Formula  Symmetry  System  Method  Remark  Work function [eV]
MgScZr2 (110)  #25  7.7 Å thin film  DFT (r2SCAN)  -  3.88
NiTe (100)  #87  4.5 Å thin film  DFT (r2SCAN)  -  4.71
Ti2NiAl3  -  slab cut parallel to the (10-10) plane, roughly 9 angstroms thick, using the ordered phase's crystallographic axes, outermost aluminum atoms replaced by copper  HSE12  doubtful  3.89
Hf2Nb3C2N3 (100)  #12  13.8 Å thin film  DFT (r2SCAN)  -  4.61
Zr3Sn  Pm-3m  (111) surface, 15.3 Å film  DFT (PBEsol)  -  4.19
HfPdNiAl  P63mc  (11-20) surface, 10.4 Å film  hybrid DFT (HSE06)  -  4.35
Ti2ZnGe3  -  slab cut parallel to the (110) plane, roughly 8 angstroms thick, using the ordered phase's crystallographic axes, outermost titanium atoms replaced by zirconium  HISS  -  3.97
MoIr2Al (110)  #123  8.0 Å thin film  hybrid DFT (HSE06)  -  4.79
Y2RuNi (110)  #123  7.1 Å thin film  DFT-LDA  -  3.33
CrI3  -  Mn_Cr in a sheet, 1 out of 8  BLYP  -  5.37
hexagonal Laves phase ZrV2 (10-10)  -  13.4 Å thin film  vdW-DF2  -  3.19
CaSc4Pd5  -  (110) film, about 9 Å thick (on the ordered crystal's own axes), with Sr for the outermost Ca  hybrid DFT (HSE06)  -  3.22
LiYbPb (11-20)  #187  4.8 Å thin film  SOGGA  -  3.35
CaPd4In2  -  (100) film, about 8 Å thick (on the ordered crystal's own axes), with Pb for the outermost In  DFT (PBEsol)  -  4.33
PdCuZnAl  F-43m  (110) surface, 8.4 Å film  BEEF-vdW  doubtful: the k-mesh, or the interpolation on it, may be too coarse  4.86
SrIr2CuGa4 (11-20)  #166  10.6 Å thin film  DFT (PBEsol)  -  4.14
ZrAuAl2 (100)  #63  10.2 Å thin film  HISS  -  4.49
ErSnGe (001)  #63  4.0 Å thin film  DFT (r2SCAN)  -  3.65
Zr2TaSnSe8  Pm  sheet, 1 layer  r2SCAN+D3(BJ)  -  5.45
Sc2SeS  R3m  (11-20) surface, 7.3 Å film  hybrid DFT (HSE06)  -  3.20
Au12Ge  Im-3  (001) surface, 3.8 Å film  hybrid DFT (HSE06)  -  5.33
Sr2IrAuIn4 (010)  #38  9.0 Å thin film  DFT (PBEsol)  -  3.54
MgTiAu4 (101)  #123  12.7 Å thin film  DFT (r2SCAN)  -  4.63
Y3Sb2Te (10-10)  #164  11.2 Å thin film  hybrid DFT (HSE06)  -  3.98
TiAl3  -  slab cut parallel to the (111) plane, around 11 Å in thickness  BEEF-vdW  -  4.60
LiTaCoGa (110)  #216  8.3 Å thin film  DFT (PBEsol)  -  3.45
LaPd2Ga (11-20)  #166  13.1 Å thin film  rev-vdW-DF2  -  3.85
Ti2Pd3 (010)  #63  7.0 Å thin film  hybrid DFT (HSE06)  -  4.23
TiFe2Co5 (100)  #139  3.9 Å thin film  DFT (PBEsol)  doubtful  4.63
1T-TiSSe  P3m1  sheet, 1 layer  rev-vdW-DF2  doubtful  5.60
FrAgF5 (100)  #12  8.9 Å thin film  hybrid DFT (HSE06)  -  9.04
ScHfIr2 (110)  #123  11.0 Å thin film  optB88-vdW  -  4.42